Simulation summary

[r²SCAN-D4//ωB97X-D3(BJ)] an intermediate of the gas-phase ligand exchange Ta(N(CH3)2)5 + Al(CH3)3 → Ta(N(CH3)2)4(CH3) + Al(N(CH3)2)(CH3)2, singlet, with both the old and the new bonds (remark: not checked against measurements): enthalpy at 298 K relative to the separated reactants = -75.7 kJ/mol
[transition-state theory on RPBE with PBEsol's prefactor] single Ni adatom at a square-microfacet (A-type) step on the Ru(0001) surface (remark: the same calculation in r2SCAN+rVV10 missed its lab check on barriers; the prefactor is assumed, and may be tenfold off): rate per path of descending the step by exchange (25 °C) = 0.028 s⁻¹, rate per path of descending the step by exchange (100 °C) = 19 s⁻¹, rate per path of descending the step by exchange (250 °C) = 32000 s⁻¹, rate per path of descending the step by exchange (400 °C) = 2e+06 s⁻¹
[transition-state theory on RPBE with PBEsol's prefactor] lone In ad-atom on Pd(111) (remark: the same calculation in r2SCAN+rVV10 missed its lab check on barriers; the slab's magnetism may be an artefact): rate per path of hopping in the easiest direction (25 °C) = 5.6e+10 s⁻¹
[HISS] interstitial N₂ molecule in a-GaZnO with Ga:Zn = 2:1, mean over sites beside voids (remark: a learned potential made the glass; not checked against measurements; a lower hop is often missed; one hop doesn't show how mobile it is): lowest single-hop barrier (charge 0, N2 moves to another place) = 1.44 eV
[RPBE//rev-vdW-DF2] adsorbed NH₂ on Al/Cu-terminated η2-CuAl(001), axes b < c < a, 1.23 nm² cell (remark: not checked against measurements; at best metastable in rev-vdW-DF2; may be far too high, as forms that rebuild the surface were set aside): mean formation energy per adsorbate (12.2 per nm², against NH3(g) and H2(g)) = 0.07 eV
[r²SCAN ΔSCF on r²SCAN+rVV10 geometries] clean p(2×2)-reconstructed Si₀.₅Ge₀.₅(100) surface with asymmetric dimers, C atom (bonded to 2 H, C and S) of intact adsorbed EtSH, coverage 0.82 per nm² (remark: not checked against measurements; one random arrangement of the alloy; less sure, as electrons probably drifted into a level that the hole pulls down): core-level C 1s binding-energy shift (relative to C bonded to 2 H, C and S in gaseous EtSH) = -0.88 eV, final-state (screening) part of the C 1s shift (relative to C bonded to 2 H, C and S in gaseous EtSH) = -2.26 eV
[PBEsol + Landauer transport] Mn substituting for Ni at the (101) twin boundary in MnP-type NiSi, 0.99 solute atoms per nm² (remark: the same calculation in r2SCAN missed its lab check on pure metals' clean boundaries; a lower structure may exist; the solute hardly binds there; the solute's site lies off the boundary plane; the functionals differ widely on the added resistance; what a magnetic solute adds depends strongly on the functional; may not be converged): specific resistance of one spin channel alone (spin up) = 2.77 fΩ m², specific resistance of one spin channel alone (spin down) = 3.39 fΩ m²
[rev-vdW-DF2//r²SCAN+rVV10] clean InAs(110), etch step CH3Cl(g) → CH3 (on 1 As) + Cl (on 1 In) (CH3Cl breaking its C-Cl bond), 1.57 nm² cell (remark: not checked against measurements): adsorption energy before reaction (negative if bound) = -0.47 eV, reaction energy (from the separated reactants to the product) = -1.31 eV